Simulation summary

| Formula | Space group | System | Theory | Strain-induced change in total energy [meV atom⁻¹] | Mean in-plane normal stress in the tension-positive convention [GPa] |
|---|---|---|---|---|---|
| K2CdSiTe4 | I-42m | +1% biaxial strain in the (110) plane | PET-MAD-S 1.6 (machine-learned potential) | 1.009 | 0.469 |